Simulation summary

| Crystal | Space group | System | Theory | Remark | Result |
|---|---|---|---|---|---|
| 3C-SiC | #216 | K_{Si}, charge +1, 2 unpaired electrons, no free-carrier scattering, 1e20 defects/cm³ | HSE06 (partly with r²SCAN force constants) + T-matrix and Boltzmann transport | the same calculation in r2SCAN missed its lab check on dopants that give free carriers; the defect's scattering is probably a little low; leaves out scattering by the defect's spin or reorientation; may not be converged in the phonon mesh | lattice thermal conductivity at 300 K (with only the defect's force-constant change) 214 W/(m K) |
| ZnInGaO₄ | #160 | vacancy on the Zn sublattice, ordered model, charge -2, no free-carrier scattering, 1e20 defects/cm³ | HSE06 (partly with r²SCAN force constants) + T-matrix and Boltzmann transport | the same calculation in r2SCAN missed its lab check on dopants that give free carriers; the defect's scattering is probably a little low; the real, disordered material conducts heat much less well; a lower structure may have been missed; this charge state may not be the stable one | lattice thermal conductivity at 300 K (perpendicular to c) 20.6 W/(m K); lattice thermal conductivity at 300 K (along c) 15.7 W/(m K) |
| α-Al₂O₃ | - | Mn_{Al}, charge -1, 5 unpaired electrons, no free-carrier scattering, 1e20 defects/cm³ | HSE06 (partly with r²SCAN force constants) + T-matrix and Boltzmann transport | the same calculation in r2SCAN missed its lab check on dopants that give free carriers; the defect's scattering is probably a little low; leaves out scattering by the defect's spin or reorientation | lattice thermal conductivity at 300 K (perpendicular to c) 30.6 W/(m K); lattice thermal conductivity at 300 K (along c) 31.3 W/(m K) |
| C | Fd-3m | interstitial B, charge -1, no free-carrier scattering | r²SCAN + T-matrix and Boltzmann transport | this method missed its lab check on dopants that give free carriers | lattice thermal conductivity at 300 K (1e17 defects/cm³) 2330 W/(m K); lattice thermal conductivity at 300 K (1e18 defects/cm³) 2230 W/(m K); lattice thermal conductivity at 300 K (1e19 defects/cm³) 1680 W/(m K); lattice thermal conductivity at 300 K (1e20 defects/cm³) 808 W/(m K); lattice thermal conductivity at 300 K (1e21 defects/cm³) 332 W/(m K) |